First-principles data

amorphous InGaZnO4 (cooled at 3 K/ps), Ga atom (neighbours O at 1.81, 1.82, 1.83 and 1.87 Å; nearest metal In at 2.97 Å; 3.51 Å from the defect) at interstitial H (charge 0; as H on metal; nearest metals Zn at 1.7 Å, Ga at 2.1 Å, Zn at 2.8 Å, Ga at 3.2 Å and In at 3.4 Å) by HSE06 on r2SCAN geometries (remark: a learned potential made the glass; this form is never the stable one in HSE06) -> net s spin on the atom (in its PAW sphere) -0.001 electrons, net p spin on the atom (in its PAW sphere) 0.001 electrons, net d spin on the atom (in its PAW sphere) 0.002 electrons